r2SCAN predicts that rhombohedral Hf$_2$Lu$_3$N$_5$ [R$\bar{3}$m] has a computed band-gap energy of 0.00 eV. r2SCAN+rVV10 predicts that tetragonal RbSi$_4$Ta$_{16}$Te$_{16}$ [P4/m] has a Wulff shape flatness of 1, an elongation of the Wulff shape of 9.95 and a formation energy of a 5-nanometer particle of -0.538 eV atom⁻¹. RPBE gives the (010) surface of Co5Ga4Sb2 [C2/m] (slab: large) (remark: relaxed again into space group R-3m, with a volume 11% larger than its try's) a DFT (RPBE) adsorption energy for Cl* of -0.94 eV. r2SCAN+D4 predicts that orthorhombic Sb$_2$Te$_3$ [Pmma] has a magnetic moment per atom of 0.00 μ_B/atom. r2SCAN+rVV10 predicts that trigonal AlSi$_6$C$_7$H [P$\bar{3}$m1] (orbitals: Al C H Si) has a Si s-orbital character of the VBM in the freestanding monolayer of 0.00 %, a relative Si-p weight at the valence band edge of the isolated layer of 0.00 %, an Al s contribution to the monolayer conduction band minimum of 0.00 %, an Al p-projected share of the lowest unoccupied states of the isolated monolayer of 4 %, a C s contribution to the monolayer conduction band minimum of 0.00 % and a C p-projected share of the lowest unoccupied states of the isolated monolayer of 20 %. r2SCAN+U gives BaCu2O4 [Imma] a volume of 15.7 Å³ per atom. r2SCAN predicts that the (112) surface of FeCoB [Ima2] has a surface energy γ of 2.60 J m-2. r2SCAN+rVV10 gives triclinic CsIn$_2$Te$_4$ [P$\bar{1}$] a volume of 40.9 Å³ per atom.